First-principles data

| Crystal | Symmetry | Method | Magnetization M [μB per atom] |
|---|---|---|---|
| NpSrO4 | C2/m, no. 12 | DFT (r2SCAN) | 0.2 |